HfZrTi2Pd2 (space group P4mm) / SevenNet-0 (machine-learned potential) / energy per atom referenced to the I4/mmm-ordered phase with 100% unlike pairs: -0.375 meV/atom